1. ZrICl (Cm): r2SCAN+D3(BJ) V/N 28.6 Å^3/atom
2. Al₃RhCa₂ (R3̄m), neutral Ca antisite on the Al site, supercell size: 24 atoms, reference: pure elements: HSE06 (remark: doubtful: it includes the strain energy of another functional's geometry) ΔEf 2.19 eV
3. AsTe₂ (P3̄m1): HSE06 computed band gap 0.00 eV
4. ordered Hf₀.₃₇₅Zr₀.₆₂₅N (R3̄m): HSE06 DOS near EF (about ±0.4 eV) 0.259 states/eV per atom
5. FeNb₅ (Cmmm), (100) slab, slab thickness = 6.8 Å: MACE-MPA-0 (machine-learned potential) surface formation energy 1.99 J/m2
6. PtIrW₂ (P4/mmm), neutral interstitial B atom, calculated in a cell of 36 atoms: r2SCAN DOS near EF (about ±0.4 eV) 0.581 states/eV per atom
7. CoAg2Al2 (I4mm), (100) surface, 11.8 Å film: r2SCAN DOS near EF (about ±0.2 eV) 0.366 states/eV per atom, electron spin polarization in an energy window around EF -12.45 %, maximum local spin moment 1.819 Bohr magnetons
8. Sn₂AuLa₅ (Pbam), (100) slab, slab thickness = 12.1 Å: WC vacuum work function 1.59 eV
9. ZnSnS3 (R-3): HSE06+D3 computed band gap 2.27 eV
10. CoPS (P21/c), (010) surface, 10.7 Å film: HSE06 EA 4.46 eV
11. NiPdSr₂As₄ (Amm2), (010) slab, slab thickness = 11.1 Å: HSE06 (remark: doubtful: it includes the strain energy of another functional's geometry) surface formation energy 0.84 J/m2
12. Ta4Al2CN (P-3m1): PBEsol (remark: without LO-TO splitting) highest phonon wavenumber at q = 0 (without LO–TO splitting) 698 cm-1
13. K₂H₄CdCr₂O₁₀ (P1̄): r2SCAN formation energy from the elements -1.68 eV atom⁻¹
14. Ti2ZnN (P63/mmc), Ru substituting for Zn, 1 in 8: r2SCAN+SOC (remark: doubtful: it includes the strain energy of another functional's geometry) substitutional energy 0.32 eV
15. La3Sc3As2S (Cm): SevenNet-l3i5 (machine-learned potential) (remark: doubtful: the cells may differ in a second way, such as a distortion that only some of them made, so their differences needn't come from the stated change) Hill-averaged shear modulus GH 17.92 GPa, modulus of elasticity (Hill average) 48.42 GPa
16. Pt₂HfS₆ (R3̄), free-standing 2D crystal, number of layers: 2: HISS+SOC EA 4.37 eV
17. Ga5P4Sb (I-4), (100) surface, 8.8 Å film: HSE06 EA 3.40 eV
18. Cu₅Pt₃Co (Fmm2): r2SCAN formation energy from the elements -0.10 eV atom⁻¹
19. ZrAg₃KSe₂S₂ (Cmm2): r2SCAN effective mass of electrons 0.30 m₀
20. ordered Cd₀.₇₅Zn₀.₂₅Te (I4̄2m): Stillinger-Weber (force field) elastic stiffness coefficient c44 23.95 GPa, νH 0.305, vL (polycrystal) 3.520 km/s, polycrystalline transverse sound velocity 1.865 km/s, θD from the mean sound velocity 194.5 K
21. MgHgSe2 (Pmn21), I substituting for Se (next to 1 Hg and 3 Mg), 1 in 16: r2SCAN computed maximum gap around the Fermi energy 0.769 eV, computed energy separation between the highest filled and lowest empty states 0.000 eV
22. YbNi2B2C (I4/mmm): HSE06 DOS near EF (about ±0.4 eV) 0.236 states/eV per atom
23. Ho₂O₃ (P3̄m1): r2SCAN-L (remark: not the ground state) computed band gap 1.85 eV; vs expt.: Ho2O3 (Ia-3): band gap = 5.3 eV
24. AlNi₄U (F4̄3m), neutral U antisite on the Ni site, calculated in a cell of 24 atoms: r2SCAN DOS near EF (about ±0.4 eV) 1.190 states/eV per atom